First-principles data

Task: estimate the r²SCAN result for tetragonal SrCu2S2 (#139).
Answer: r²SCAN percentage of the remaining modes' thermal expansion offset at 300 K by modes that stiffen with increasing volume 0.0 %

Q: What does r²SCAN give for tetragonal BaCu2Se2 (#139)?
A: The r²SCAN percentage of the remaining modes' thermal expansion offset at 300 K by modes that stiffen with increasing volume is 0.0 %.